Computed values

When an isolated sheet of CdI2-type hafnium(IV) sulfide (2 layers) is calculated with MS2, the valence band maximum below the vacuum level is 6.66 eV. We ran HSE06 hybrid DFT on the (100) surface of Ba2CrO3F in P4/nmm (5.9 Å film) and found that its valence band maximum below the vacuum level is 3.37 eV. When an isolated sheet of SnGeSe₃ in No. 14 (1 layer) is calculated with HSE06 hybrid DFT, the valence band maximum below the vacuum level is 5.77 eV. We ran HSE06+D3 on an isolated sheet of TiSnPtS₆ in No. 146 (1 layer) (remark: doubtful) and found that its valence band maximum below the vacuum level is 7.02 eV.